Calculated properties

Task: estimate the r2SCAN+SOC result for TiNb2N in #129.
Answer: enthalpy of formation -0.86 eV per atom

Task: estimate the PBEsol result for TaFeAuAl in #216 (remark: not the ground state).
Answer: enthalpy of formation -0.09 eV per atom